First-principles data

ωB97X-D3(BJ) run on gaseous AsHCl2⁻, doublet, anion of: dichloroarsine finished: zero-point energy = 0.233 eV
PBEsol ΔSCF on r2SCAN geometries run on tetragonal SrTiO3, Y_Ti, charge -1, atom: Ti with 6 O at 1.85 to 2.01 Å, 3.9 Å from the defect (remark: such values missed their lab check, which had only other elements) finished: core-level Ti 2p binding-energy shift (relative to the perfect crystal) = -0.06 eV
ωB97M-V//ωB97X-D3(BJ) run on gas-phase reaction e + SiHBr2 → SiBr2 + H⁺ + 2e (remark: not checked against measurements) finished: thermochemical threshold energy at 0 K = 15.34 eV
r2SCAN+rVV10 run on clean W(110), reaction SiH3(NiPr2) → SiH2(NiPr2)* + H* (SiH3(NiPr2) = (diisopropylamino)silane) at a full inhibitor layer of aniline (bound by aniline → C6H6N* + ½ H2; 2.0 per nm²), 1.48 nm² cell finished: reacting Si-H distance at the transition state = 1.85 Å, reacting Si-W distance at the transition state = 2.45 Å, reacting H-W distance at the transition state = 2.63 Å
harmonic transition-state theory on optB88-vdW//rev-vdW-DF2 run on the reaction cyclo[CCCHCHCH]* → CHCHCHCC* on Ni/Si-terminated NiSi(111) precovered with 13.0 Si per nm², 1.16 nm² cell (remark: the same calculation in rev-vdW-DF2 missed its lab check on clean surfaces' barriers; the surface itself rearranges) finished: log10 of the forward rate constant in s⁻¹ (200 °C) = -8.2, log10 of the forward rate constant in s⁻¹ (300 °C) = -4.5, log10 of the forward rate constant in s⁻¹ (400 °C) = -1.9, log10 of the backward rate constant in s⁻¹ (300 °C) = 4.0
PBEsol run on a single Au adatom on bare ZrN(100), unreacted with the surface (remark: the same calculation in r2SCAN+rVV10 missed its lab check) finished: binding energy against the free atom (positive if bound) = 3.23 eV
HSE06 ΔSCF on r2SCAN+rVV10 geometries run on bare α-Al2O3(0001), surface Al atom (bonded to 3 O, and to S of the adsorbate; 0.6 Å above the adsorbate-free surface's top heavy atom) beside reacted H2S (split into SH (on Al) and H (on O)), coverage 0.73 per nm² (remark: its lab check passed, but had no case like this; its calibration, in a metal, may not carry over; other products may be lower) finished: core-level Al 2p3/2 binding energy (from the vacuum level of the adsorbate-free surface, calibrated to one measured line) = 78.33 eV
HSE06 + Boltzmann transport with a constant mean free path run on Ge1 Rh1 Zr1 (Pnma), r2SCAN structure, axes b < a < c (remark: not checked against measurements) finished: transverse orbital magnetoresistance Δρ/ρ (averaged over three axes, with field times mean free path at 100 T nm) = 0.79 %, transverse orbital magnetoresistance Δρ/ρ (averaged over three axes, with field times mean free path at 1000 T nm) = 26 %, longitudinal orbital magnetoresistance Δρ/ρ (averaged over three axes, with field times mean free path at 100 T nm) = 0.30 %, longitudinal orbital magnetoresistance Δρ/ρ (averaged over three axes, with field times mean free path at 1000 T nm) = 12 %
HSE06 on r2SCAN geometries run on amorphous In-Ga-Zn-O (In:Ga:Zn = 1:3:6), Zn atom (neighbours O at 1.91, 1.94, 1.96 and 2.02 Å; nearest metal Zn at 2.91 Å; 3.95 Å from the defect) at interstitial H (charge 0; as H on metal; nearest metals Zn at 1.7 Å, Zn at 1.7 Å, Zn at 2.6 Å, Zn at 3.3 Å and Ga at 3.4 Å) (remark: a learned potential made the glass; the structure isn't a minimum in HSE06; this form is never the stable one in HSE06) finished: net s spin on the atom (in its PAW sphere) = -0.005 electrons, net p spin on the atom (in its PAW sphere) = -0.001 electrons, net d spin on the atom (in its PAW sphere) = 0.014 electrons
LAK on r2SCAN geometries run on amorphous In-Ga-Zn-O (In:Ga:Zn = 10:1:1), In atom (bonded to 5 O at 2.06 to 2.18 Å), defect-free, quenched sample 1 (remark: such values missed their lab check, which had only other elements; a learned potential made the glass) finished: quadrupole coupling C_Q of ¹¹⁵In = 203 MHz
r2SCAN run on Ta (Im-3m), in compression along [110], other stresses relaxed finished: volume change (at 11.2% compressive strain) = -1.2 %, volume change (at 12% compressive strain) = -1.0 %, volume change (at 12.5% compressive strain) = -0.8 %, volume change (at 13% compressive strain) = -0.6 %, volume change (at 14% compressive strain) = -0.1 %
HSE06 ΔSCF on r2SCAN geometries run on monoclinic HfO2 (P21/c), V_O-In_Hf complex, charge -1, on the O site with 3 Hf at 2.04 to 2.14 Å, atom: Hf with 6 O at 2.00 to 2.23 Å, 2.2 Å from the defect (remark: such values missed their lab check, which had only other elements; the frozen core may make Hf's shifts 10 to 20% too large) finished: core-level Hf 4f binding-energy shift (relative to the perfect crystal) = -0.49 eV
r2SCAN+rVV10//rev-vdW-DF2 run on O2 adsorbed on the Ir(111) surface precovered with 2.9 × 10^14 CH2CHCH2/cm², 1.03 nm² cell (remark: the same calculation in rev-vdW-DF2 missed its lab check on clean surfaces) finished: adsorption energy (negative if bound) = -1.82 eV, change in adsorption energy from the clean surface (positive if weaker) = -0.27 eV
rev-vdW-DF2 run on dissociation step *Al(C2H5)F → *AlF + *C2H5 on the (110) facet of CoAl terminated by both Al and Co (remark: this method missed its lab check) finished: activation barrier from the adsorbed reactant = 0.25 eV
PBEsol at r2SCAN's lattice run on alpha-quartz SiO2 (P3221), C on O's site next to Ge on Si's site, charge -1, C1 symmetry finished: bond length C-Si (at the defect) = 1.780 Å
r2SCAN+rVV10 run on scandium-doped TiO2 anatase with interstitial lithium (1 Sc in place of Ti and 1 Li_int in 8 formula units), lowest arrangement found, stress-free, space group P1 (remark: not checked against measurements; functionals give different space groups) finished: mean bond length of Ti = 1.949 Å, shortest bond of Ti = 1.876 Å, effective coordination number of Ti = 5.9, largest displacement of Ti from its ideal site = 0.06 Å, mean bond length of Sc = 2.065 Å, shortest bond of Sc = 2.035 Å
r2SCAN run on amorphous indium gallium oxide with an atomic In:Ga ratio of 3:1, O atom (bonded to 4 In; 3.23 Å from the defect) at an O vacancy holding one H (charge +1; as H on metal; the missing O was bonded to 3 In and 1 Ga; nearest metals In at 2.0 Å, In at 2.2 Å, In at 2.3 Å, Ga at 2.9 Å and In at 3.7 Å) (remark: not checked against measurements; a learned potential made the glass; without the cell's charged background, about 0.2 eV higher per unit of positive charge; with the core hole its sign may differ) finished: initial-state O 1s binding-energy shift (relative to its element's mean in the defect-free film) = -0.17 eV, initial-state O 1s binding-energy shift (relative to the same atom without the defect) = -0.15 eV
r2SCAN run on C1 Ti1 (Fm-3m), Si diffusion via vacancies, on Ti's site, paired with a vacancy of Ti finished: Bader charge of Si (in the lowest state) = 2.52 e, magnetic moment of Si (in the lowest state) = 0.0 μB, relaxation volume (in the lowest state) = -3.3 Å³, shortest Si-C distance (in the lowest state) = 1.90 Å
HSE06-D3//r2SCAN+rVV10 run on AlMe2Cl adsorbed on hydroxylated wurtzite ZnO(0001), with 5.6 bridging OH per nm², coverage 0.92 per nm², intact (remark: not checked against measurements; the slab has an unscreened polarization field; at best metastable, as a reacted form is lower in r2SCAN+rVV10; a bond of the surface opens) finished: adsorption energy (against half a free [AlMe2Cl]2 molecule) = -2.61 eV
harmonic transition-state theory on r2SCAN+rVV10//rev-vdW-DF2 run on the reaction Cu(P(CH3)3)(acac)* → Cu(CH3C(O)CHC(CH2)O)(P(CH3)3)* + H* on Al-terminated θ-CuAl2(001), acac: acetylacetonate (remark: the same calculation in rev-vdW-DF2 missed its lab check on barriers; a bond is so stretched that an adsorbate may be little more than its pieces; a reactant or product has no intact minimum) finished: log10 of the forward rate constant in s⁻¹ (200 °C) = -4.3, log10 of the forward rate constant in s⁻¹ (300 °C) = -1.2, log10 of the forward rate constant in s⁻¹ (400 °C) = 0.9
HSE06 on r2SCAN geometries run on W-doped In2O3 (Ia-3, 9.5×10²⁰ cm⁻³, 3.12% of In sites substituted), periodic array of neutral dopants, site beside 6 O, at the undoped r2SCAN lattice, site symmetry 2, no spin-orbit coupling (remark: not checked against measurements; another form is close in energy, and other methods may prefer it) finished: Fermi level above the conduction band edge (undoped host with as many electrons in jellium) = 1.230 eV
LAK + Landauer transport run on hcp-Ru (32-52) twin GB (remark: the same calculation in r2SCAN missed its lab check) finished: specific resistance = 0.740 fΩ m², mean electron reflection probability = 53.3 %, Landauer conductance per area = 0.7201 ×10¹⁵ S/m²
scalar-relativistic CCSD(T) run on neutral V atom interacting with a neutral Tc atom in vacuum, lowest electronic state found, head-on collision, by centre-of-mass energy (remark: not checked against measurements; less sure, as one determinant describes the pair poorly) finished: distance of closest approach (at 1 eV) = 1.469 Å, distance of closest approach (at 3 eV) = 1.427 Å, distance of closest approach (at 10 eV) = 1.332 Å, distance of closest approach (at 30 eV) = 1.191 Å
ωB97M-V//r2SCAN+rVV10 run on pyrrole adsorbed on Si(100)-(2×1), with one OH and one H on each dimer, and every OH on the same side of the row, coverage 0.85 per nm², intact (remark: not checked against measurements) finished: adsorption energy (negative if bound) = -0.62 eV
rev-vdW-DF2//r2SCAN+rVV10 run on C2H4 adsorbed on bare anatase TiO2(101), coverage 0.86 per nm², intact finished: adsorption energy (negative if bound) = -0.46 eV
optB88-vdW//rev-vdW-DF2 run on MoOF3(ads) on O-precovered Mo(110) with an O areal density of 10.7 × 10^14 cm⁻², 1.12 nm² cell (remark: the same calculation in rev-vdW-DF2 missed its lab check on clean surfaces; the layer rearranges into a higher form than its reference, and a lower one may exist; the layer has a lower arrangement that the search missed) finished: adsorption energy (negative if bound) = -2.60 eV, change in adsorption energy from the clean surface (positive if weaker) = 1.67 eV
r2SCAN run on Ga1 In1 O4 Zn1 (P2/m), Rh_Ga, with its cations ordered, net spin 2 μB at charge 0 and 1 μB at charge -1 (remark: one charge would lose its carrier to a band; this method missed its lab check) finished: transition level above valence band (0/-1) = 2.12 eV, transition level below conduction band (0/-1) = -0.33 eV
ωB97M-V//ωB97X-D3(BJ) run on Co(CO)2(NH3)⁻ + NO dissociation channel of gas-phase Co(CO)2(NO)(NH3)⁻ (remark: not checked against measurements; the double hybrid and the other functionals disagree; spin-contaminated; the ion is at best metastable) finished: dissociation energy at 0 K = 1.96 eV
r2SCAN-D4/SMD//B3LYP-D4 run on Si-N cleavage in SiH(NH2)2-NHSiH3 (cluster model of H-rich nitride or polysilazane, etchant: OH⁻, solvent: water), 3 further explicit waters, etchant at 1 mol/L, associative path (remark: this method missed its lab check) finished: Gibbs energy of the reactant complex relative to the separated reactants (25 °C) = 24.1 kJ/mol, Gibbs energy of the first transition state relative to the separated reactants (Si-O forms, 25 °C) = 51.5 kJ/mol, Gibbs energy of the first intermediate relative to the separated reactants (adduct, 25 °C) = 15.9 kJ/mol, Gibbs energy of the second transition state relative to the separated reactants (H transfer, 25 °C) = 45.2 kJ/mol, Gibbs energy of the second intermediate relative to the separated reactants (adduct, 25 °C) = 38.6 kJ/mol, Gibbs energy of the third transition state relative to the separated reactants (Si-N breaks, 25 °C) = 45.2 kJ/mol
r2SCAN with HSE06 band edges run on cubic Y2O3 (Ia-3), La_Y, on the 8a site with 6 O neighbours at a mean 2.28 Å (remark: the carriers may be the host's own; a charge may not be stable) finished: lowest stable charge = -1 e
r2SCAN run on Bi impurity at the Σ9 (221)[1-10] symmetric tilt grain boundary in face-centered cubic Au, one solute atom per 0.77 nm² (remark: only its sign was checked against measurements) finished: Rice-Wang change in the work of separation per solute atom (negative if embrittling) (solute left where the cleavage finds it) = -0.65 eV, change in the work of separation per area (solute left where the cleavage finds it) = -0.14 J/m²
rev-vdW-DF2//r2SCAN+rVV10 run on CH4/Ge(100)-(2×1) with OH and H on opposite ends of each dimer and every OH on the same side of the row, coverage 0.78 per nm², intact (remark: not checked against measurements) finished: adsorption energy (negative if bound) = -0.13 eV